Computed values

Compound  Symmetry  Case  measured  Method  Remark  Result
L21 Ni2CuSn  -  -3% isotropic strain within the (111) plane  -  SG4  -  density of states within about 0.2 eV of the Fermi level 0.515 states/eV per atom; mean Fermi velocity 6.345 10⁵ m/s; energy relative to the unstrained cell 25.68 meV/atom; mean in-plane stress, positive in tension -10.76 GPa
FeB  No. 187  -  -  LDA  -  density of states within about 0.2 eV of the Fermi level 0.429 states/eV per atom; mean Fermi velocity 3.711 10⁵ m/s
TaNb4  C2/m  -  -  GAM  -  density of states within about 0.2 eV of the Fermi level 1.466 states/eV per atom
BaAu4Bi4  No. 87  -  -  rMS-RPBEl  doubtful  density of states within about 0.2 eV of the Fermi level 0.353 states/eV per atom
La5CoSn  No. 123  -2.4% isotropic strain within the (001) plane  -  LDA  -  density of states within about 0.2 eV of the Fermi level 1.163 states/eV per atom; mean in-plane stress, positive in tension -1.992 GPa
In3Ag2Co2Sb3  P3m1  at 8 GPa  -  HSE06  -  density of states within about 0.2 eV of the Fermi level 0.323 states/eV per atom
MoCo3Si4  No. 146  +0.5% isotropic strain within the (0001) plane  -  OFR2  -  density of states within about 0.2 eV of the Fermi level 0.743 states/eV per atom
Mn6CN2  No. 162  -  -  LDA  doubtful: it relaxed to a cell whose proportions differ from the given one's by over 8%  density of states within about 0.2 eV of the Fermi level 1.100 states/eV per atom; shear modulus (Hill average) 163.1 GPa; Young's modulus (Hill average) 425.1 GPa; elastic constant C11 546.4 GPa; elastic constant C12 236.8 GPa; elastic constant C13 272.7 GPa
Li8Pb  No. 139  -  -  LDA (VWN)  -  density of states within about 0.2 eV of the Fermi level 0.400 states/eV per atom
Sc2AgLi  No. 63  lattice parameters set to Sc2AgZn values  -  OFR2  -  density of states within about 0.2 eV of the Fermi level 0.971 states/eV per atom
Cu5Al2  I4/mmm  at 2.5 GPa  -  OFR2  -  density of states within about 0.2 eV of the Fermi level 0.258 states/eV per atom
Pt2TaS6  No. 12  -  -  optB86b-vdW  -  density of states within about 0.2 eV of the Fermi level 0.563 states/eV per atom
Ni4GaSn2Sb  I4/mmm  -  -  PBEsol  -  density of states within about 0.2 eV of the Fermi level 0.637 states/eV per atom
RhMgIn3  Pm-3m  -  -  HSE06  -  density of states within about 0.2 eV of the Fermi level 0.381 states/eV per atom
Zr2GeC MAX phase  No. 194  -  -  SCAN  -  density of states within about 0.2 eV of the Fermi level 0.358 states/eV per atom
Co2PdFe2  No. 12  -  -  PBEsol  -  density of states within about 0.2 eV of the Fermi level 0.879 states/eV per atom; spin polarisation near the Fermi level -64.38 %; largest spin moment on one atom 2.661 μB
VAg3  No. 139  -  -  WC  not the ground state  density of states within about 0.2 eV of the Fermi level 1.204 states/eV per atom; mean Fermi velocity 2.041 10⁵ m/s; spin polarisation near the Fermi level 55.66 %; largest spin moment on one atom 2.294 μB
Ni2In3  No. 164  -  -  HSE06  -  density of states within about 0.2 eV of the Fermi level 0.260 states/eV per atom
NbSiSe  P4/nmm  -  -  HSE06+D3(BJ)  -  density of states within about 0.2 eV of the Fermi level 0.290 states/eV per atom
Zr4Ir2Co  No. 166  -  -  TM  -  density of states within about 0.2 eV of the Fermi level 0.611 states/eV per atom; spin polarisation near the Fermi level 25.45 %; largest spin moment on one atom 1.226 μB
MnTe2  No. 164  -  MnTe2 (cubic, Pa-3): ordered moment = 5 μB (for Mn, 4.2 K)  SCAN+rVV10  -  density of states within about 0.2 eV of the Fermi level 0.363 states/eV per atom; mean Fermi velocity 6.899 10⁵ m/s; spin polarisation near the Fermi level 71.09 %; largest spin moment on one atom 3.751 μB; energy relative to the R-3m structure -6.44 meV/atom
MnAl2Ge  No. 194  lattice parameters set to MnAl2Si values  -  r²SCAN-L  -  density of states within about 0.2 eV of the Fermi level 0.403 states/eV per atom
Rh2Pd3  R-3m  +0.8% uniaxial strain along [1-100]  -  PBEsol  -  density of states within about 0.2 eV of the Fermi level 1.710 states/eV per atom; energy relative to the unstrained cell 0.625 meV/atom; uniaxial stress, positive in tension 1.991 GPa
Ca4AgSnN2  No. 38  +2.4% [001] uniaxial strain  -  r²SCAN  -  density of states within about 0.2 eV of the Fermi level 0.259 states/eV per atom; energy relative to the unstrained cell 2.369 meV/atom; uniaxial stress, positive in tension 1.455 GPa
Ni3Co2  No. 15  -  -  HSE06  -  density of states within about 0.2 eV of the Fermi level 0.270 states/eV per atom; spin polarisation near the Fermi level -23.84 %; largest spin moment on one atom 2.157 μB
RhPdNi2Ge2  P4mm  +0.75% uniaxial strain along [100]  -  OFR2  -  density of states within about 0.2 eV of the Fermi level 0.404 states/eV per atom
CuIn2S4  No. 82  -  -  optB86b-vdW  -  density of states within about 0.2 eV of the Fermi level 0.764 states/eV per atom
GaSb2Se  No. 160  applied [0001]–[11-20] shear of +1.8%  -  rev-vdW-DF2  -  density of states within about 0.2 eV of the Fermi level 0.431 states/eV per atom; mean Fermi velocity 6.259 10⁵ m/s; energy relative to the unstrained cell -0.066 meV/atom; shear stress 0.022 GPa
Mn5Fe  No. 38  -  -  r²SCAN-L  doubtful: the average over energy may be far from the value at the Fermi level itself, and can even change the other way  density of states within about 0.2 eV of the Fermi level 1.254 states/eV per atom
Sc4GaC2Bi  No. 187  lattice parameters set to Sc4GaC2Sb values  -  r²SCAN+rVV10  -  density of states within about 0.2 eV of the Fermi level 0.256 states/eV per atom
MoW2Se3Te3  No. 156  -  -  rev-vdW-DF2  -  density of states within about 0.2 eV of the Fermi level 0.368 states/eV per atom
TaPd  No. 129  under uniaxial strain of +2% in the [100] direction, other dimensions fixed  -  LAK  -  density of states within about 0.2 eV of the Fermi level 0.465 states/eV per atom; mean Fermi velocity 4.963 10⁵ m/s